Formula; Symmetry; Case; measured; Theory; Remark; Result
Hf5ZrN6; P-3m1; -; -; r2SCAN; -; D(E) averaged from about 0.4 eV below to about 0.4 eV above E_F 0.299 states/eV per atom
SrHf5; P2/m; (110)-oriented surface, 11.1 Å slab; -; PBEsol; -; surface energy σ 1.26 J/m^2
BiCuSeO; P4/nmm; (100) surface, 7.9 Å film; -; r2SCAN; -; E_vac − E_VBM 4.40 eV
Li6Sb2Se5S; P1; -; -; PBEsol; -; electron effective mass 0.57 mₑ
MgSiSb2; Pna2_1; (010)-oriented surface, 13.5 Å slab; -; PBE+D3(BJ); -; E_vac − E_VBM 4.74 eV
Sr2HfRuO6; I4/m; -; -; PBE; -; "ρ 6.960 g/cm³; avg. NN distance r_NN 2.138 Å; lattice constant a 5.685 Å; lattice parameter c 8.131 Å; average distance d_avg from Ru to the 6 nearest atoms 2.001 Å; average distance d_avg from Hf to the 6 nearest atoms 2.065 Å"
CrPSe4; C2/m; sheet, 1 layer; -; rev-vdW-DF2; doubtful: the gap is so narrow that the bands may be crossed or inverted; computed band-gap energy 0.09 eV
rock-salt ZrN; Fm-3m; (001) surface, 13.7 Å film; -; PBEsol; -; surface energy σ 1.60 J/m^2
vacancy-ordered double perovskite Cs2SnI6; -; (111)-oriented surface, 6.7 Å slab; -; HSE03; -; computed smallest direct gap 1.208 eV
CuAl6; C2/m; (100) surface, 16.8 Å film; -; PBEsol; -; surface energy σ 1.10 J/m^2
AuAg3; -; (0001)-oriented slab, approx. thickness 9 Å, Pd instead of the outermost Ag; -; PBE; doubtful; D(E) averaged from about 0.2 eV below to about 0.2 eV above E_F 0.404 states/eV per atom
9R-ZnS; R3m; (11-20) surface, 5.8 Å film; ZnS (zincblende, F-43m): electron affinity 3.9 eV; PBE; -; electron affinity 3.54 eV
Ti2ZnSi; Pmmm; -; -; RPBE; -; computed band-gap energy 0.00 eV
Cs2TiCl4Br2; Imm2; (110)-oriented surface, 18.0 Å slab; -; HSE06; -; computed smallest direct gap 2.989 eV
Si3C2Ge; I-4m2; (100) surface, 4.9 Å film; -; PBEsol; -; D(E) averaged from about 0.2 eV below to about 0.2 eV above E_F 0.329 states/eV per atom
6H-CdI2; P3m1; sheet, 2 layers; -; PET-OMAD-S+D3(BJ) (machine-learned potential); -; cleaving energy 0.37 J/m^2